First-principles data

| compound | functional | remark | minimum activation energy for surface diffusion by hopping [eV] |
|---|---|---|---|
| Co monomer on Cu(111) with a quarter of the first-layer atoms replaced by Sn | r²SCAN+rVV10 | not checked against measurements; the added element's arrangement is assumed | 0.477 |